| crystal | space group | system | functional | remark | ¹⁷⁷Hf A-tensor eigenvalue of smallest magnitude [MHz] | intermediate-magnitude principal value of the ¹⁷⁷Hf hyperfine tensor [MHz] | ¹⁷⁷Hf HFC principal value A$_{ii}$ (greatest in magnitude) [MHz] |
|---|---|---|---|---|---|---|---|
| HfZrO4 | Pc | Sc on Hf's site next to Sr on Hf's site, polar orthorhombic phase, Hf and Zr in alternate (001) planes, charge 0, spin 1/2, about C1 symmetry, nucleus: Hf with 7 O at 2.02 to 2.24 Å, 2.1 Å from the atom with the most spin | hybrid DFT (HSE06) | a lower, rearranged state exists; the isotropic part lacks core polarization | -23.9 | -25.3 | -27.1 |
| monoclinic HfO2 | P21/c | W on Hf's site next to interstitial H, charge +1, spin 1, about C1 symmetry, nucleus: Hf with 7 O at 2.04 to 2.25 Å, 3.36 Å from the atom with the most spin, the lower in isotropic coupling's size of 2 such | hybrid DFT (HSE06) | hardly checked against measurements for such a metal; the isotropic part lacks core polarization | 6.20 | 6.55 | 7.18 |
| HfSiO4 | I41/amd | Si on Hf's site next to a vacancy of Hf, charge -1, spin 1/2, about C1 symmetry, nucleus: Hf with 8 O at 2.10 to 2.26 Å, 4.55 Å from the atom with the most spin | hybrid DFT (HSE06) | the isotropic part lacks core polarization | -1.24 | -1.33 | -1.42 |
| monoclinic zirconium dioxide | P2$_1$/c | pair made of carbon replacing oxygen and hafnium replacing zirconium, charge +3, spin 1/2, on the O site with 3 Zr at a mean 2.09 Å, about C1 symmetry, nucleus: Hf with 6 O at 2.03 to 2.30 Å and 1 C at 2.46 Å, part of the defect, 2.46 Å from the atom with the most spin | hybrid DFT (HSE06) | the isotropic part lacks core polarization | 56.0 | 56.4 | 76.0 |
| beta-silicon nitride | P6$_3$/m | pair made of hafnium replacing silicon and silicon on the nitrogen site, charge -2, spin 1/2, on the N site with 3 Si at a mean 1.74 Å, about C1 symmetry, nucleus: Hf with 4 N at 2.07 to 2.93 Å, part of the defect, 2.78 Å from the atom with the most spin | hybrid DFT (HSE06) | the isotropic part lacks core polarization | 56.0 | 59.0 | 83.0 |